First-principles data

When the (110) surface of skutterudite CeP12Ru4 (terminated by a half-occupied layer of P, with Ru2P2 beneath, from the bulk band edges) is calculated with r²SCAN, the CBM depth below vacuum is 4.66 eV.
When the (110) surface of Ca<sub>4</sub>Mg[B<sub>4</sub>O<sub>6</sub>(OH)<sub>6</sub>](CO<sub>3</sub>)<sub>2</sub> (C2/m) (outermost layer O, subsurface H, from the bulk band edges) is calculated with r²SCAN+rVV10, the CBM depth below vacuum is 0.70 eV.